First-principles data

Task: estimate the PET-MAD-S 1.6 (machine-learned potential) result for cubic Na$_2$PdH$_6$ (space group No. 225) (remark: without LO-TO splitting).
Answer: highest phonon wavenumber at q = 0 (without LO–TO splitting) 2069 cm-1